Formula	Space group	System	Theory	Remark	Formation enthalpy [eV/atom]
HfZr2N3	Immm	-	PET-OMAD-S (machine-learned potential)	-	-1.97
ordered Hf0.5Zr0.5SnS4	Pm	free-standing 2D crystal, 1 layer	rev-vdW-DF2	-	-1.02
ordered In0.5Al0.5GaO3	R3	-	RPBE+D3	doubtful: it includes the strain energy of another functional's geometry	-1.94
HfPdSi	Pnma	-	SevenNet-l3i5 (machine-learned potential)	-	-0.96